According to r2SCAN, ZnIn2Te4 (I-4) has a ΔEf of -0.51 eV/atom.
At the PBEsol level, cubic NaTl3 (Pm-3m) shows a ΔEf of -0.08 eV/atom.